Simulation summary

monoclinic sodium lithium nitride Na2LiN9 (C2/m, monoclinic) / HSE06 (remark: doubtful: it includes the strain energy of another functional's geometry) / energy of mixing from NaN3 and LiN3 in the R-3m structure: 7.817 meV/atom